DFT results

## zincblende CdS (F-43m, cubic), -1% isotropic strain within the (001) plane
DFT (PBE) results
energy relative to the unstrained structure: 0.917 meV/atom
average in-plane normal stress (+ tensile, − compressive): -0.484 GPa